Calculated properties

trigonal Sn$_6$O (tin oxide) (#162) by PBEsol → cell volume per atom 24 Å³ per atom
alpha-manganese sulfide (#225) by r2SCAN (remark: not the ground state) → net magnetization 2.5 μB per atom
trigonal Sr$_2$TiNbSe$_6$ (strontium titanium niobium selenide) (#164) by PET-OMAD-S (machine-learned potential) → elastic constant C$_{11}$ 68.64 GPa, elastic constant C$_{12}$ 51.14 GPa, elastic constant C$_{13}$ 23.12 GPa, elastic constant C$_{33}$ 91.86 GPa, elastic constant C$_{44}$ -22.36 GPa
orthorhombic Sn$_2$HfGeO$_8$ (#44) by HSE06 → calculated E$_g$ 3.1 eV
Mg3Zn3In4N8 (C2) by r2SCAN → cell volume per atom 14 Å³ per atom
SnO, sheet by PBE+D3(BJ) → E$_{vac}$ − E$_{CBM}$ 2.4 eV
Zr4MoN5 (R-3m) by PBEsol → formation energy per atom -1.6 eV atom⁻¹
Ir3Ge7 (Im-3m), +1% uniaxial strain along [001] by PBEsol → electronic density of states near the Fermi level (within about 0.4 eV) 0.208 states/eV per atom, strain energy per atom 1.100 meV atom⁻¹, uniaxial normal stress (compression negative) 2.301 GPa
SnPbGeSiO8 (P2) by GW (G0W0 from PBE) → calculated E$_g$ 2.0 eV
tetragonal Sr$_2$ZrTiO$_6$ (strontium zirconium titanium oxide) (#124), biaxially strained by +3% in the (001) plane, cell otherwise fixed by rigid-ion Morse (force field) (remark: doubtful) → strain energy per atom 24.61 meV atom⁻¹, average in-plane normal stress (+ tensile, − compressive) 9.529 GPa
WSnTe4 (P3m1) by rev-vdW-DF2 → cell volume per atom 30 Å³ per atom
CrVSe2Te2 (P-6m2), -1.5% biaxial strain in the (0001) plane by rev-vdW-DF2 → unit-cell edge length a 3.311 Å, lattice constant c 13.45 Å, density 6.712 g/cm³, nearest-neighbor distance averaged over all atoms 2.562 Å, smallest first-neighbour distance of selenium 2.454 Å, longest Se–neighbour distance in the first coordination sphere 2.454 Å